Calculated properties

rhombohedral Co₄P₄SeS₃ (space group R3)
functional: LDA
remark: doubtful: it includes the strain energy of another functional's geometry
energy of mixing from CoPS and CoPSe in the P213 structure: 13.09 meV/atom

monoclinic Co₂P₂SeS (space group P2₁)
functional: optPBE-vdW
energy of mixing from CoPS and CoPSe in the P213 structure: 14.72 meV/atom